1. Ca2In4O7N (Cm), dopants close together: PBE0 computed highest occupied to lowest unoccupied eigenvalue gap 2.183 eV
2. Zn2SnSe4 (P-42m), point defect Sn_{i}[0], periodic cell with 28 atoms: PBEsol computed highest occupied to lowest unoccupied eigenvalue gap 0.187 eV